Simulation summary

Calculations on USbSe (P4/nmm) with r2SCAN yield an electronic DOS in a window of about ±0.2 eV centered on the Fermi energy of 0.659 states/eV per atom, a spin polarization P close to the Fermi level of 74.89 %, a G_H of 44.49 GPa, a Young's modulus E in the Hill approximation of 110.1 GPa, an elastic stiffness c11 of 125.3 GPa and an elastic stiffness c12 of 70.58 GPa.

Calculations on monoclinic Rb₂LaYO₄ (P2/m) with HSE06 yield a calculated energy band gap of 4.63 eV.

With rVV10, we obtain for beta-tin monoselenide (Cmcm) ((001) in-plane biaxial strain of -1.5%) (remark: doubtful) an electron band mass of 0.10 m₀.

Calculations on NbW3Se5Te3 (P3m1) (+3% uniaxial strain along [0001]) with LDA yield an electronic DOS in a window of about ±0.4 eV centered on the Fermi energy of 0.280 states/eV per atom.